First-principles data

MACE-MPA-0 (machine-learned potential) run on Pd5NiGeSi2 [Amm2], (010) surface, 16.9 Å film finished: surface energy γ = 1.38 J/m2